Crystal & System & Method & Remark & Defect level (+2/+1) above E$_V$ of a-InGaZnO$_4$ [eV] & Defect level (+1/-1) above E$_V$ of a-InGaZnO$_4$ [eV] \\
\hline
In_Si point defect close to the interface of amorphous SiO$_2$ on amorphous InGaZnO$_4$ & at a depth of 5.8 Å in amorphous SiO$_2$ from interface 2, 4-fold coordinated by O & HISS & one site in one model; involves a charge at which the stack's own anions bond to each other; not converged with the cell's size; the same calculation in HSE06 missed its lab check & 1.92 & 1.96 \\